Simulation summary

r²SCAN gives a (001) slab of CoWP in No. 62 (thickness t = 6.7 Å) a surface energy of 2.59 J/m².
PBEsol predicts that a (10-10) slab of Ti2Ga in No. 194 (thickness t = 3.9 Å) has a surface energy of 2.30 J/m².